r2SCAN predicts that SrMgGa3 (I-4m2) has a permittivity at 633 nm (ε1) of 3.3 and a permittivity at 633 nm (ε2) of 28.
r2SCAN gives Sr2MgNi3Sn4 (#115) a permittivity at 633 nm (ε1) of -3.8 and a permittivity at 633 nm (ε2) of 10.
r2SCAN gives Ti2GeN (#194) a permittivity at 633 nm (ε1) of 1.4 and a permittivity at 633 nm (ε2) of 20.
r2SCAN predicts that La3Pd2Au4 (#12) has a permittivity at 633 nm (ε1) of -0.92 and a permittivity at 633 nm (ε2) of 7.9.
r2SCAN predicts that BaAg2P2 (#139) has a permittivity at 633 nm (ε1) of 9.0 and a permittivity at 633 nm (ε2) of 12.
r2SCAN+rVV10 gives PtTe2I (C2/m) a permittivity at 633 nm (ε1) of 9.9 and a permittivity at 633 nm (ε2) of 21.
r2SCAN predicts that ScTi2Pd9 (#123) has a permittivity at 633 nm (ε1) of 1.2 and a permittivity at 633 nm (ε2) of 47.
r2SCAN predicts that La3Cu4Zn4 (#71) has a permittivity at 633 nm (ε1) of -10 and a permittivity at 633 nm (ε2) of 10.
r2SCAN gives HfZrCO (R3m) a permittivity at 633 nm (ε1) of -2.0 and a permittivity at 633 nm (ε2) of 9.1.
r2SCAN predicts that Sc6Ag5In (#65) has a permittivity at 633 nm (ε1) of -0.75 and a permittivity at 633 nm (ε2) of 9.2.
r2SCAN predicts that Ta2NbAlB8 (#191) has a permittivity at 633 nm (ε1) of -5.6 and a permittivity at 633 nm (ε2) of 21.
r2SCAN gives YSc2Ga4 (#71) a permittivity at 633 nm (ε1) of -3.2 and a permittivity at 633 nm (ε2) of 16.
r2SCAN gives Ca3Ni2 (#148) a permittivity at 633 nm (ε1) of -3.5 and a permittivity at 633 nm (ε2) of 14.
r2SCAN predicts that CaIrZn2 (#63) has a permittivity at 633 nm (ε1) of -9.3 and a permittivity at 633 nm (ε2) of 26.
r2SCAN+rVV10 gives BaCd2SbP (#156) a permittivity at 633 nm (ε1) of 20 and a permittivity at 633 nm (ε2) of 8.5.
r2SCAN predicts that Ni3Ga2 (#166) has a permittivity at 633 nm (ε1) of -4.2 and a permittivity at 633 nm (ε2) of 12.
r2SCAN gives NiIrSn2 (#58) a permittivity at 633 nm (ε1) of -6.6 and a permittivity at 633 nm (ε2) of 14.
r2SCAN predicts that CaCuSn2 (#11) has a permittivity at 633 nm (ε1) of 2.6 and a permittivity at 633 nm (ε2) of 18.
r2SCAN predicts that Ba2La3Si7 (#189) has a permittivity at 633 nm (ε1) of 6.1 and a permittivity at 633 nm (ε2) of 20.
r2SCAN gives Ca3AgGa2 (#65) a permittivity at 633 nm (ε1) of -7.1 and a permittivity at 633 nm (ε2) of 8.5.
r2SCAN gives Mg5Pt6Ge (#65) a permittivity at 633 nm (ε1) of -6.1 and a permittivity at 633 nm (ε2) of 15.
r2SCAN+rVV10 predicts that SrNiBi3 (#31) has a permittivity at 633 nm (ε1) of -4.8 and a permittivity at 633 nm (ε2) of 21.
r2SCAN gives Sc2Pt4Si3 (#64) a permittivity at 633 nm (ε1) of 1.0 and a permittivity at 633 nm (ε2) of 17.
r2SCAN predicts that Hf2MoAl (#123) has a permittivity at 633 nm (ε1) of 10 and a permittivity at 633 nm (ε2) of 19.